At the r2SCAN level, rhombohedral Cr3Ag2SbS8 in #166 (calculated at 300 K) shows an intragrain lattice thermal conductivity along a for a grain size of 100 nm of 2.9 W/m·K, a lattice thermal conductivity κ_L of an individual 100 nm crystallite along the b axis of 2.9 W/m·K and a κ_L along c in a single 100 nm grain of 2.5 W/m·K. According to r2SCAN, orthorhombic Sm2ThS5 (samarium thorium sulfide) in #62 (calculated at 600 K) has an intragrain lattice thermal conductivity along a for a grain size of 100 nm of 0.82 W/m·K, a lattice thermal conductivity κ_L of an individual 100 nm crystallite along the b axis of 1.0 W/m·K and a κ_L along c in a single 100 nm grain of 0.95 W/m·K.